Simulation summary

1. InGa$_4$PAs$_4$ [R3m], (0001)-plane biaxial strain: -0.75%: PET-OMAD-S+D3(BJ) (machine-learned potential) (remark: without LO-TO splitting) top optical phonon 362 cm⁻¹
2. WMoNi$_2$ intermetallic [Pm]: DFT-PBEsol bulk modulus 275 GPa
3. AgZnVS$_2$O$_2$ [C2]: BLYP mean electron mass 1.16 electron masses
4. Ca$_2$ZnO$_2$I$_2$ [C2/m]: PET-MAD-S 1.6 (machine-learned potential) (remark: without LO-TO splitting) top optical phonon 651 cm⁻¹
5. YRhAu$_2$ intermetallic [P4/mmm]: LAK density of states within about 0.2 eV of the Fermi level 0.172 states/eV per atom, mean Fermi velocity 7.795 10⁵ m/s
6. Li$_2$MgZnN$_2$ (lithium magnesium zinc nitride) [R3m]: DFT-PBEsol hole mass (harmonic mean over directions) 0.465 m_e, shear modulus (Hill average) 87.00 GPa, Young's modulus (Hill average) 207.5 GPa, elastic constant C11 225.0 GPa, elastic constant C12 50.14 GPa
7. MgMoSe$_4$ (magnesium molybdenum selenide) [C2/c]: r²SCAN+rVV10 density of states within about 0.4 eV of the Fermi level 0.336 states/eV per atom
8. NaInSnF$_6$ (sodium indium tin fluoride) [P312]: PET-MAD-S 1.6 (machine-learned potential) bulk modulus 25 GPa
9. ScInS$_2$ (scandium indium sulfide) [R3m], (0001)-plane biaxial strain: -3.6%: DFT-PBEsol energy relative to the unstrained cell 20.86 meV/atom, mean in-plane stress, positive in tension -4.512 GPa
10. Cs2TlInTe2 [Pm], 2 + 2 superlattice: DFT (r2SCAN) mean electronic relative permittivity 6.275, long-wavelength refractive index (mean over directions) 2.505
11. SrAl$_4$S$_7$ (strontium aluminum sulfide) [C2/c], -2% strain applied along the [010] axis: DD-RSH-CAM calculated band gap 4.78 eV
12. Ga3AlP4 [P-4m2]: DFT-PBEsol volume 20.2 Å³ per atom
13. Pd3PtAl8 [Pm-3m]: DFT (r2SCAN) (remark: doubtful) density of states within about 0.4 eV of the Fermi level 0.318 states/eV per atom
14. Cu$_2$Al$_3$ intermetallic [P$\bar{3}$m1]: DFT-PBEsol energy of formation -0.17 eV per atom
15. anti-CdI2-type tantalum hemicarbide: BEEF-vdW lowest optical phonon at the zone centre (negative if imaginary) 122.5 cm⁻¹
16. Pt2Mo-type VNi2 [Immm], +3% uniaxial strain along [001]: hybrid DFT (HSE06) lowest optical phonon at the zone centre (negative if imaginary) 187.3 cm⁻¹